Relaxed structures from a DFT study of these cases:
- an N dangling bond (backed by two Si and one Ga) with added F near the interface of Si3N4 on the polar faces of GaN
- an N dangling bond (backed by two Si and one Ga) near the interface of Si3N4 on the polar faces of GaN

They can include metastable forms and reference structures, such as a clean host or a free molecule. Learned potentials proposed many of the starting structures, and made any amorphous part.

A periodic cell (FGa75H20N146Si50, charge -1, net moment 1 μB), relaxed in HSE06:
292
Lattice="11.4786 0 0 -0.4415 11.4701 0 -0.2932 -0.2245 23.9293" pbc="T T T"
H 7.251 10.3 0.021
N 10.154 1.228 0.449
N 0.021 6.628 0.538
N 9.173 4.401 0.683
N 6.989 1.963 0.811
N 3.833 2.711 0.836
N 0.755 3.565 0.835
N 6.124 4.978 0.757
N 2.163 8.857 0.834
N 10.534 9.636 0.788
N 4.299 11.086 0.775
N 1.682 0.431 0.859
N 3.052 5.776 0.878
N 8.298 7.358 0.927
N 5.26 8.078 0.897
N 7.413 10.402 1.01
Ga 8.733 2.497 1.256
Ga 10.128 7.84 1.35
Ga 9.227 10.971 1.322
Ga 6.525 0.269 1.45
Ga 0.399 1.679 1.362
Ga 5.686 3.171 1.409
Ga 10.943 4.874 1.412
Ga 4.749 6.261 1.416
Ga 1.775 7.029 1.361
Ga 0.837 10.182 1.396
Ga 3.373 0.899 1.456
Ga 2.577 4.083 1.464
Ga 7.838 5.561 1.454
Ga 3.913 9.337 1.496
Ga 6.994 8.615 1.562
N 0.355 1.744 3.335
N 8.795 2.507 3.268
N 10.964 4.835 3.332
N 1.691 7.094 3.345
N 10.103 7.849 3.309
N 9.218 10.94 3.297
N 6.532 0.198 3.401
N 3.478 0.949 3.404
N 5.654 3.263 3.368
N 2.57 4.004 3.405
N 7.872 5.552 3.373
N 4.815 6.321 3.384
N 3.91 9.367 3.413
N 0.814 10.125 3.365
N 7 8.616 3.463
Ga 1.684 0.454 3.989
Ga 10.091 1.24 3.993
Ga 7.012 1.997 3.964
Ga 3.902 2.736 4.029
Ga 0.802 3.513 3.997
Ga 9.208 4.27 3.98
Ga 6.1 5.033 4.022
Ga 3.023 5.811 3.981
Ga -0.052 6.605 4.011
Ga 8.348 7.337 4.016
Ga 2.123 8.864 4.026
Ga 10.529 9.649 3.979
Ga 7.455 10.43 4.012
Ga 5.228 8.087 4.066
Ga 4.346 11.159 4.064
N 10.097 1.23 5.947
N 7.013 1.99 5.934
N 0.814 3.518 5.947
N 9.214 4.278 5.926
N 3.025 5.816 5.943
N -0.06 6.59 5.949
N 10.53 9.652 5.93
N 1.696 0.464 5.957
N 3.908 2.747 5.975
N 6.115 5.038 5.96
N 8.34 7.348 5.951
N 5.229 8.104 5.997
N 2.136 8.881 5.968
N 7.457 10.419 5.957
N 4.351 11.163 6.005
Ga 6.569 0.21 6.616
Ga 3.455 0.969 6.629
Ga 0.383 1.736 6.623
Ga 8.772 2.495 6.595
Ga 5.679 3.249 6.596
Ga 2.584 4.033 6.594
Ga 10.98 4.798 6.581
Ga 7.886 5.557 6.566
Ga 4.786 6.308 6.608
Ga 1.714 7.094 6.6
Ga 10.103 7.879 6.594
Ga 7.008 8.634 6.59
Ga 3.895 9.377 6.63
Ga 0.812 10.156 6.622
Ga 9.219 10.92 6.615
N 8.776 2.498 8.542
N 5.677 3.246 8.545
N 2.597 4.036 8.543
N 10.992 4.805 8.519
N 7.883 5.568 8.497
N 1.721 7.104 8.538
N 10.107 7.896 8.526
N 7.003 8.641 8.528
N 6.566 0.199 8.576
N 3.469 0.974 8.583
N 0.401 1.74 8.583
N 4.795 6.303 8.551
N 3.894 9.37 8.569
N 0.82 10.158 8.576
N 9.224 10.923 8.556
Ga 9.215 4.307 9.128
Ga -0.053 6.609 9.139
Ga 8.338 7.359 9.124
Ga 10.109 1.223 9.229
Ga 7.009 1.99 9.193
Ga 3.906 2.766 9.215
Ga 0.842 3.538 9.211
Ga 6.134 5.029 9.163
Ga 3.016 5.817 9.208
Ga 5.242 8.097 9.159
Ga 7.478 10.407 9.232
Ga 4.342 11.147 9.197
Ga 1.715 0.449 9.272
Ga 2.124 8.88 9.253
Ga 10.54 9.674 9.276
N 9.207 4.349 11.046
N 8.333 7.372 11.034
N 6.144 4.997 11.109
N -0.056 6.635 11.054
N 5.247 8.065 11.093
N 1.757 0.452 11.234
N 10.116 1.253 11.16
N 7.01 1.986 11.155
N 3.909 2.777 11.183
N 0.85 3.587 11.16
N 3.012 5.828 11.15
N 2.125 8.872 11.206
N 10.536 9.689 11.215
N 7.484 10.408 11.185
N 4.324 11.103 11.156
Ga 10.97 4.873 11.648
Ga 6.559 0.18 11.715
Ga 8.81 2.56 11.696
Ga 7.88 5.626 11.718
Ga 4.803 6.265 11.71
Ga 10.09 7.9 11.712
Ga 7.014 8.612 11.71
Ga 3.511 0.976 11.784
Ga 0.405 1.756 11.829
Ga 5.686 3.237 11.79
Ga 1.666 7.083 11.825
Ga 3.911 9.281 11.771
Ga 2.587 4.078 11.917
Ga 0.827 10.163 12.073
Ga 9.258 11.014 12.069
F -0.443 11.169 13.215
H 0.551 1.975 13.333
H 3.898 1.212 13.513
N 8.931 2.965 13.542
N 6.082 0.082 13.559
N 10.791 5.187 13.589
N 8.08 5.782 13.633
N 4.998 6.09 13.607
N 9.998 7.803 13.617
N 6.977 8.277 13.604
N 8.867 0.073 13.818
N 2.909 4.266 13.808
N 1.399 7.11 13.753
N 4.065 8.658 13.765
N 5.524 3.147 13.863
H -0.033 4.52 14.021
N 1.618 9.783 14.013
H 6.489 3.345 14.138
Si 9.141 4.573 14.085
Si 8.407 7.423 14.149
Si 5.495 7.591 14.201
H 4.239 9.579 14.184
Si -0.224 6.824 14.263
Si 4.516 4.641 14.35
Si 5.317 1.317 14.521
H 0.415 2.681 14.479
Si 2.38 8.317 14.509
Si 8.837 1.633 14.591
Si 6.962 11.143 14.593
N 7.14 1.357 15.197
N 0.51 3.396 15.21
Si 0.801 10.574 15.214
Si 2.136 3.887 15.28
N 1.421 0.786 15.508
N 3.326 2.68 15.832
N 9.174 4.333 15.753
N 10.625 10.558 15.764
N 4.559 0.401 15.91
N 10.013 1.809 15.892
N 5.69 7.619 15.916
N 8.466 7.861 15.861
N 6.534 10.159 15.903
N -0.405 6.775 16.02
N 4.656 4.792 16.085
Si 10.553 3.426 16.184
N 2.801 8.002 16.197
Si -0.213 0.733 16.259
Si 2.911 1.127 16.295
H 9.055 5.138 16.35
N 1.924 5.228 16.422
Si 7.026 8.583 16.428
Si 9.805 7.594 16.904
Si 4.373 7.896 16.915
N 1.311 10.053 16.91
Si 5.225 10.837 16.898
H 6.347 2.003 17.043
Si 4.48 3.297 16.966
Si 3.421 5.369 17.211
Si 0.459 5.72 17.157
Si -0.33 10.185 17.347
N 4.244 9.54 17.545
N 11.019 4.189 17.625
Si 2.504 9.15 17.594
N 5.637 2.314 17.703
H 6.794 6.046 17.842
N 2.522 1.342 17.943
N -0.173 0.311 18.026
N 10.336 8.889 17.981
N 9.385 6.436 18.094
N 4.064 6.661 18.112
N 7.076 8.761 18.146
N 6.824 0.105 18.154
N 3.473 3.97 18.2
H 1.909 0.64 18.327
N 0.591 6.711 18.597
H 8.691 2.135 18.746
Si 7.916 5.987 18.792
Si 2.64 2.711 18.945
Si 7.351 10.35 18.87
Si 5.88 1.254 19.139
Si 10.037 3.876 19.061
N 9.617 2.196 19.155
N 8.333 4.42 19.338
N 2.094 8.826 19.34
Si 10.342 0.67 19.429
Si 10.55 6.504 19.379
N 8.954 10.656 19.517
Si 6.487 8.116 19.709
Si 10.095 9.282 19.655
Si 4.263 6.261 19.828
Si 1.59 7.246 19.934
N 4.96 -0.082 19.951
N 1.276 3.018 19.98
N 3.789 2.277 20.124
N 10.903 4.966 20.088
N 5.411 4.887 20.182
N 7.48 6.85 20.246
N 6.377 2.467 20.345
N 2.552 5.843 20.277
N 9.882 7.758 20.337
N 4.883 7.912 20.271
N 6.618 9.746 20.309
Si 7.088 4.035 20.431
N 2.121 0.302 20.518
Si 1.101 4.647 20.614
N -0.041 9.874 20.61
Si 1.703 10.045 20.577
Si 3.755 0.716 20.799
Si 4.877 3.346 20.75
Si 4.767 9.726 20.797
Si 1.114 1.585 21.061
H -0.393 10.689 21.123
N 10.975 0.917 21.154
Si 8.67 7.358 21.471
H 0.143 8.208 21.501
N 0.685 7.346 21.553
N 3.13 9.875 21.67
Si 7.247 10.081 21.907
N 8.357 0.266 22.163
N 7.35 4.283 22.17
N 0.757 4.819 22.325
N 8.174 8.727 22.322
N 4.507 3.616 22.411
N 9.525 6.014 22.369
N 5.519 10.137 22.397
H 7.558 0.801 22.517
N 4.062 0.925 22.474
Si 9.796 1.245 22.51
N 1.663 2.291 22.543
N 10.109 3.021 22.53
H 5.477 6.102 22.558
Si -0.185 6.224 22.641
Si 8.956 4.383 22.836
Si 5.775 4.705 22.934
Si 3.416 2.393 23.044
Si 0.367 3.342 23.044
Si 4.044 10.817 22.953
H 1.926 8.638 23.744
H 10.176 9.398 23.698
H 7.954 7.296 23.848
H 5.008 7.91 23.809
